Computed values

H₆CoN₂Cl₂ in #74 was studied in PBEsol+SOC, where its highest spin moment of any atom equals 0.877 Bohr magnetons and its highest atom-resolved orbital moment m_L in absolute value equals 0.110 Bohr magnetons.
Within r2SCAN, neutral Moᵢ in MoO₂Cl₂ in #9 (30-atom cell) (remark: doubtful: the result may have an error that comes from the set-up or the analysis) is found to have a highest spin moment of any atom of 1.918 Bohr magnetons.
Within HSE06, the FeF₂ (110) surface in #12 (12.0 Å film) (remark: not the ground state) is found to have a highest spin moment of any atom of 3.674 Bohr magnetons.
Within PBEsol, the (110) surface of Cs2NaCrF6 in Fm-3m (12.2 Å film) is found to have a highest spin moment of any atom of 2.503 Bohr magnetons.
FeSO4 in Pnma was studied in PBEsol+U, where its highest spin moment of any atom equals 3.721 Bohr magnetons. As measured, FeSO4 (orthorhombic, Cmcm) has an ordered moment of 4.1 μB (for Fe, 4.2 K).
Within PBEsol, the (110) surface of Ir4CoAl5 in P4/mmm (8.4 Å film) (remark: doubtful) is found to have a highest spin moment of any atom of 0.186 Bohr magnetons.
the Al₂V₂O₇ (001) surface in #15 (14.5 Å film) was studied in r2SCAN, where its highest spin moment of any atom equals 0.931 Bohr magnetons.
Neutral Liᵢ in NaLiY₂F₈ in #63 (24-atom cell) was studied in HSE06, where its highest spin moment of any atom equals 0.082 Bohr magnetons.